Computed values

crystal	symmetry	case	method	remark	result
diamond-cubic Ge	-	Ru_Ge center, net spin 0 μB at charge 0 and 1 μB at charge -1	HISS	such values missed their lab check	reorganization energy in charge state 0, from the optimized geometry of charge state -1 0.17 eV; S (q = 0, from the q = -1 geometry) 14; ħω_eff, charge state q = 0, along the 0/-1 configuration coordinate 12 meV; reorganization energy in charge state -1, from the optimized geometry of charge state 0 0.14 eV; S (q = -1, from the q = 0 geometry) 12; ħω_eff, charge state q = -1, along the 0/-1 configuration coordinate 12 meV
4H-SiC	P6₃mc, hexagonal	Cl_C center, on the hexagonal site of C, net spin 0 μB at charge +3 and 1 μB at charge +2, in a metastable form at charge +3	HSE06	such values missed their lab check	reorganization energy in charge state +3, from the optimized geometry of charge state +2 0.61 eV; S (q = +3, from the q = +2 geometry) 11; ħω_eff, charge state q = +3, along the +3/+2 configuration coordinate 50 meV; reorganization energy in charge state +2, from the optimized geometry of charge state +3 0.32 eV; S (q = +2, from the q = +3 geometry) 5.9; ħω_eff, charge state q = +2, along the +3/+2 configuration coordinate 45 meV
β-Si₃N₄	-	Zn_Si center, net spin 2 μB at charge 0 and 1 μB at charge -1	r2SCAN	from an extrapolated curve; such values missed their lab check	reorganization energy in charge state 0, from the optimized geometry of charge state -1 0.28 eV; S (q = 0, from the q = -1 geometry) 2.9
zinc-blende SiGe	F-43m	interstitial C, an ordered alloy, net spin 0 μB at charge 0 and 1 μB at charge -1	DD-r2SCAN	such values missed their lab check	reorganization energy in charge state 0, from the optimized geometry of charge state -1 0.15 eV; S (q = 0, from the q = -1 geometry) 9.8; ħω_eff, charge state q = 0, along the 0/-1 configuration coordinate 16 meV; reorganization energy in charge state -1, from the optimized geometry of charge state 0 0.06 eV; S (q = -1, from the q = 0 geometry) 5.0; ħω_eff, charge state q = -1, along the 0/-1 configuration coordinate 12 meV
InGaZnO₄	P2/m	Tc atom occupying a Ga lattice site, cation-ordered structure, total magnetic moment 1 μB for q = +3 and 2 μB for q = +2	DD-r2SCAN	such values missed their lab check	reorganization energy in charge state +3, from the optimized geometry of charge state +2 0.95 eV; S (q = +3, from the q = +2 geometry) 23; ħω_eff, charge state q = +3, along the +3/+2 configuration coordinate 36 meV; reorganization energy in charge state +2, from the optimized geometry of charge state +3 1.05 eV; S (q = +2, from the q = +3 geometry) 25; ħω_eff, charge state q = +2, along the +3/+2 configuration coordinate 37 meV
wurtzite ZnO	P6₃mc, hexagonal	(Hᵢ + V_O) complex, net spin 0 μB at charge +3 and 1 μB at charge +2, in a metastable form at charge +2	HSE06	one charge is never the lowest (negative U); the pair isn't bound at some charges; such values missed their lab check	reorganization energy in charge state +3, from the optimized geometry of charge state +2 1.19 eV; S (q = +3, from the q = +2 geometry) 70; ħω_eff, charge state q = +3, along the +3/+2 configuration coordinate 15 meV; ħω_eff, charge state q = +2, along the +3/+2 configuration coordinate 15 meV; 0 K emission peak width (FWHM) for capture of a VBM hole by the +2 charge state 0.41 eV
beta-Ga₂O₃	-	As_O center, on the O site with 3 Ga neighbours at a mean 1.87 Å, net spin 0 μB at charge +1 and 1 μB at charge 0, in a metastable form at charge 0	HSE06	one charge is never the lowest (negative U); from an extrapolated curve; such values missed their lab check	reorganization energy in charge state 0, from the optimized geometry of charge state +1 1.60 eV; S (q = 0, from the q = +1 geometry) 46
monoclinic HfO₂	-	Be_Hf center, net spin 0 μB at charge 0 and 1 μB at charge -1, in a metastable form at charge -1	r2SCAN	it has rearranged away from the named sites; the same atoms are lower as another defect; one charge is never the lowest (negative U); from an extrapolated curve; such values missed their lab check	reorganization energy in charge state 0, from the optimized geometry of charge state -1 2.05 eV